Simulation summary

## Li₃AcSb₂ [P-3m1], same cell size and shape as Li₃AcBi₂
SevenNet-l3i5 (machine-learned potential) results
bulk modulus K: 29 GPa

## MgAu2CoC [P4/mmm]
PBEsol results
bulk modulus K: 151 GPa

## Hg2BeTe3 [I4/mmm]
MACE-MPA-0 (machine-learned potential) results
bulk modulus K: 31 GPa

## HfZrPtS₆ [Cm], same cell size and shape as HfZrPtSe₆
rVV10 results
bulk modulus K: 14 GPa

## MgZrS₂ [P6₃/mmc], same cell size and shape as MgZrSe₂
PBEsol results
bulk modulus K: 56 GPa

## Sc5Ru4In [P4/mmm]
r2SCAN results
bulk modulus K: 120 GPa

## InNi3Sn3 [Cm]
PET-OMat-S (machine-learned potential) results
bulk modulus K: 97 GPa

## Pt₂Pb₅ [R-3m], same cell size and shape as Pt₂Sn₅
PBEsol results
bulk modulus K: 128 GPa

## CuGa₂AsSe₂ [I-4m2]
PET-MAD-S 1.6 (machine-learned potential) results
bulk modulus K: 63 GPa

## TaRu₃ [Pm-3m]
HSE06 results
bulk modulus K: 315 GPa

## ZnAgSb [P6₃mc]
SevenNet-0 (machine-learned potential) results
remark: doubtful: it relaxed to a cell whose proportions differ from the given one's by over 8%
bulk modulus K: 54 GPa

## MnMo5 [Cmmm]
PBEsol results
remark: not the ground state
bulk modulus K: 224 GPa

## Hf₄Si₅Ge₃ [Cm]
PET-OMat-S (machine-learned potential) results
bulk modulus K: 117 GPa

## Pd₃Ag₂Sn [Cmmm]
PET-OMat-S (machine-learned potential) results
bulk modulus K: 121 GPa

## 3R-AgScO₂
HSE06 results
bulk modulus K: 133 GPa

## Ta₄TiC₅ [R-3m]
PET-OMat-S (machine-learned potential) results
bulk modulus K: 300 GPa